5-layer stack of WS2 in AbA BcB CaC AcA CaC stacking, stacking listed bottom to top, anions in uppercase / HSE06 on r2SCAN+rVV10 geometries (remark: not checked against measurements) / conduction band edge at K with respect to the vacuum level above the slab -3.898 eV / fraction of the CBM probability density in layer 1 from the bottom 100 % / fraction of the CBM probability density in layer 2 from the bottom 0.00 % / fraction of the CBM probability density in layer 3 from the bottom 0.00 % / fraction of the CBM probability density in layer 4 from the bottom 0.00 % / fraction of the CBM probability density in layer 5 from the bottom 0.00 %
a-InGaZnO (In:Ga:Zn = 5:1:3), O atom (bonded to 1 In, 1 Ga and 2 Zn; 2.61 Å from the defect) at an O vacancy holding two H (charge 0; as two H on metals; the missing O was bonded to 3 In and 1 Ga; nearest metals Ga at 1.9 Å, In at 2.3 Å, In at 2.3 Å, In at 2.4 Å and In at 3.5 Å) / HSE06 on r2SCAN geometries (remark: such values missed their lab check; a learned potential made the glass) / nuclear quadrupole coupling constant C_Q of ¹⁷O 3.46 MHz
amorphous SiO2 with 4.1 OH/nm², pentakis(dimethylamido)tantalum adsorbed, surface cell area 1.45 nm² / r2SCAN+rVV10 (remark: one patch of a glass that a learned potential made; the slab has a lower form) / adsorption-induced dipole moment per cell, positive if its positive end points away from the surface 0.75 e Å / ZPE correction to the adsorption energy 0.04 eV / entropy change upon adsorption within the harmonic approximation, T = 250 °C, p = 1 bar -228 J/(mol K)
EtCOOH adsorbed on bare C54-TiSi2(001), coverage 0.64 per nm², intact / r2SCAN+rVV10 (remark: not checked against measurements; the thin slab distorts; the surface is metastable, as it has a lower form; a bond of the surface opens) / electronic adsorption energy ΔE_ads, exothermic negative -2.21 eV
non-crystalline Al2O3 layer over a non-crystalline InGaZn4O7 underlayer, O vacancy with 2 N in place of 2 O beside it (charge +2; 1.2 Å into the amorphous Al2O3 from the interface; nearest its centre are Al at 1.3 Å, N at 1.6 Å and N at 1.8 Å) in a stack / PBEsol on HSE06 geometries (remark: atoms' shifts narrowly missed their lab check; one small model of the interface; includes a wider rearrangement of the stack) / initial-state Al 2p binding energy shift due to the defect, for a single atom 1.3 Å from the defect centre 0.33 eV / initial-state Zn 2p binding energy shift due to the defect, for a single atom 2.3 Å from the defect centre 0.13 eV / initial-state O 1s binding energy shift due to the defect, for a single atom 2.4 Å from the defect centre 1.02 eV / initial-state Ga 2p binding energy shift due to the defect, for a single atom 2.4 Å from the defect centre -0.46 eV / initial-state Zn 2p binding energy shift due to the defect, for a single atom 2.7 Å from the defect centre 1.22 eV / initial-state O 1s binding energy shift due to the defect, for a single atom 2.7 Å from the defect centre 1.67 eV
bare W(110) slab, reaction Si(OH)(OtBu)3 → C12H27O4Si* + H* (by C-H scission; Si(OH)(OtBu)3 = tris(tert-butoxy)(hydroxy)silane), surface cell area 1.13 nm² / rev-vdW-DF2//r2SCAN+rVV10 (remark: r2SCAN+rVV10 missed its lab check on barriers; crowded by its periodic images) / energy of the transition state with respect to the separated reactants -1.11 eV
H atom elimination upon electron attachment to isolated CH2FCHF2 yielding CH2FCF2⁻ as fragments held weakly together, parent molecule: 1,1,2-trifluoroethane / PBE0-D3(BJ)//ωB97X-D3(BJ) (remark: not checked against measurements) / thermochemical reaction threshold ΔE(0 K) 2.07 eV
a single Cu adatom on Ni(100) / RPBE / shortest interatomic distance to Ni at the top of the lowest hopping barrier 2.34 angstrom / z_TS − z_top(clean) for the lowest-barrier hop 1.91 angstrom / net Bader charge at the saddle point of the lowest-energy hopping path 0.05 e / adatom local spin magnetic moment, magnitude, by Hirshfeld analysis at the saddle of the minimum-barrier hop 0.03 μ_B
reactant complex of the gas-phase reaction Hf(MeCp)2(CH3)2 + HOSiH2OSiH2OH → Hf(OSiH2OSiH2OH)(MeCp)2(CH3) + CH4, singlet; second reactant: a molecular model of a pair of neighbouring silanols; surface modeled: silica / PW6B95-D3(BJ)//ωB97X-D3(BJ) (remark: not checked against measurements) / enthalpy relative to the separated reactants at 298 K -30.5 kJ/mol
monoclinic HfO2 in P21/c, Ir on Hf's site, net spin 3 μB at charge +2 and 2 μB at charge +1, in a metastable form at charge +1 / HSE06 hybrid DFT (remark: the spin is unsure; such values missed their lab check) / FWHM at 0 K of the luminescence from electron capture by a centre of charge +2 0.47 eV
In dangling bond (backed by two As and two O) near the interface of Al2O3 on In-terminated InAs(001), 1.0 Å into the InAs from interface 1, the upper cation-terminated (001) face of InAs against Al2O3, total charge 0, reaction: In• + H2 → In-H + H / r2SCAN+rVV10 (remark: one path at one site in one model; the released atom ends up bonded, not free; may include a change elsewhere in the stack; a carrier stays in the bands, so the reacting atoms have another charge; not checked against measurements) / forward energy barrier 1.85 eV / activation energy for the reverse reaction, E_a,r 0.73 eV / total-energy change from initial to final state 1.12 eV
AlN in P63mc, ordered alloy with Ca on 1 of 8 Al sites, wurtzite structure, neutral Al7CaN8 cell of symmetry Cm, in shear on (10-10) along [-12-10], other stresses relaxed / DFT (PBEsol) (remark: the cell distorts with no load, and only one orientation of that was followed) / true stress in shear at 1.4% strain 1.18 GPa / true stress in shear at 3.5% strain 2.90 GPa / true stress in shear at 7% strain 5.48 GPa / true stress in shear at 10.5% strain 7.52 GPa / true stress in shear at 14% strain 8.84 GPa
p(2×2)-O/Ir(111) (0.25 ML, fcc hollow), Mo atom (in C5MoO5; bonded to 3 C and 2 O, and to 3 Ir of the surface) of reacted Mo(CO)6 (split into C5MoO5 (on Ir and O) and CO (on Ir)), at a coverage of 0.98/nm² / r2SCAN on r2SCAN+rVV10 geometries (remark: other products may be lower) / Mo Bader charge (ground state) 1.57 e / QTAIM charge of Mo in the presence of the core hole, including the hole's charge 1.17 e / adsorbate Bader electron gain in the core-hole state (overstates charge transfer) 1.10
an isolated pair of neutral Sr and Cd atoms, lowest electronic state found, the interaction energy over the bare nuclei's repulsion / scalar-relativistic r2SCAN (remark: not checked against measurements) / screening function χ at an internuclear separation of 0.7 Å 0.0245 / screening function χ at an internuclear separation of 0.8 Å 0.0169 / screening function χ at an internuclear separation of 0.9 Å 0.0116 / screening function χ at an internuclear separation of 1 Å 0.00810 / screening function χ at an internuclear separation of 1.1 Å 0.00578 / screening function χ at an internuclear separation of 1.2 Å 0.00421
non-crystalline Al2O3 layer over a non-crystalline InGaZnO4 underlayer, Ga atom (bonded to 4 O at 1.86 to 1.93 Å and 1 F at 1.91 Å; bonded to the added F; 0.8 Å into the amorphous InGaZnO4 from the interface) at an O vacancy with added F (charge +1; 2.3 Å into the amorphous InGaZnO4 from the interface) in a stack / HSE06 ΔSCF (remark: atoms' shifts narrowly missed their lab check; one small model of the interface) / Ga 2p binding energy shift relative to the average inside the defect-free amorphous InGaZnO4 0.53 eV
gas-phase ion-pair formation e⁻ + Si(tBu)F2 → SiF2⁻ + tBu⁺ + e⁻ / CCSD(T)//ωB97X-D3(BJ) (remark: not checked against measurements) / thermochemical reaction threshold ΔE(0 K) 7.97 eV
the aqueous conversion of [TiCl3(OH)(H2O)2] (distorted octahedral, singlet) to [TiCl3(OH)(H2O)] (trigonal bipyramidal, singlet), balanced by liquid water / r2SCAN-D4/SMD//B3LYP-D4 with no outer waters (remark: not checked against measurements) / Gibbs energy change under standard-state conditions at 25 °C 20.8 kJ/mol
a-InGaZnO (In:Ga:Zn = 2:1:1) with one O atom replaced by F, avg. over sites / HISS (remark: a learned potential made the glass; not checked against measurements; some sites trap no further electrons; some of its traps are shallow in r2SCAN, and may ionise in a larger cell) / (1−/1+) transition level below the conduction band -0.59 eV
the gas-phase ion-pair formation e⁻ + SnMe2Br → SnMeBr⁺ + CH3⁻ + e⁻ / ωB97M-V//ωB97X-D3(BJ) (remark: not checked against measurements) / thermochemical reaction threshold ΔE(0 K) 9.77 eV
L12 Al3Sc(111)/L12 Al3Sc(111) interface with 8.1 × 10¹⁴ S atoms/cm², layers listed bottom to top, parallel close-packed rows, the two electrodes aligned / r2SCAN meta-GGA (remark: an idealized interface) / net Bader charge per unit area of the S -13.2 e/nm²
MgO in Fm-3m, C on Mg's site, charge +2, C relaxed off the site, no free-carrier scattering, 1e20 defects/cm³ / r2SCAN + T-matrix and Boltzmann transport (remark: this method missed its lab check on dopants that give free carriers) / mode-averaged phonon scattering rate at 2 THz due solely to defect-induced mass disorder 0.022 ns⁻¹ / mode-averaged phonon scattering rate at 3 THz due solely to defect-induced mass disorder 0.11 ns⁻¹ / mode-averaged phonon scattering rate at 4 THz due solely to defect-induced mass disorder 0.36 ns⁻¹ / mode-averaged phonon scattering rate at 6 THz due solely to defect-induced mass disorder 1.9 ns⁻¹ / mode-averaged phonon scattering rate at 8 THz due solely to defect-induced mass disorder 8.3 ns⁻¹ / mode-averaged phonon scattering rate at 12 THz due solely to defect-induced mass disorder 14 ns⁻¹
PtF3 adsorbate on PtSi(011) with Si termination, indexed with axes b < a < c / r2SCAN+rVV10//rev-vdW-DF2 (remark: the same calculation in rev-vdW-DF2 missed its lab check on binding energies; some starts fell apart, so it may be short-lived) / harmonic free energy of adsorption at 10 Pa and 200 °C -4.35 eV / harmonic free energy of adsorption at 10 Pa and 300 °C -4.08 eV / harmonic free energy of adsorption at 10 Pa and 400 °C -3.80 eV
a-In-Ga-O (cation ratio In:Ga = 3:1), O atom (bonded to 4 In; 3.46 Å from the defect) at interstitial H (charge -1; as a hydroxyl; nearest metals Ga at 2.5 Å, Ga at 2.5 Å, In at 2.5 Å, In at 2.6 Å and In at 2.7 Å) / LAK on r2SCAN geometries (remark: such values missed their lab check; a learned potential made the glass; metals trap two of the electrons, and in HSE06 such forms are almost never as stable as charge +1) / nuclear quadrupole coupling constant C_Q of ¹⁷O 4.58 MHz
HfCp(NMe2)3 adsorbed on bare TiN(111), ending in Ti, coverage 0.68 per nm², intact / r2SCAN+rVV10 (remark: partly dissociated, with a bond stretched by over 18%; the slab's magnetism is unchecked; the slab's magnetism is probably much exaggerated; at best metastable, as a reacted form is lower in r2SCAN+rVV10) / net Bader charge of the adsorbate -1.88 e / ΔΦ_ads -1.17 eV / magnitude of the net Hirshfeld spin moment on the adsorbate 0.14 μ_B